At the r²SCAN+rVV10 level, the reaction Si-H* + Hf(MeCp)2Me(OMe) → Si-Hf(MeCp)2Me* + MeOH (Hf(MeCp)2Me(OMe) = methoxo(methyl)bis(methylcyclopentadienyl)hafnium) on hydrogen-terminated silicon (110) surface with one H atom on each topmost Si (in-plane cell area 1.25 nm²) shows a d_Hf-Si (new bond, product state) of 3.17 angstrom.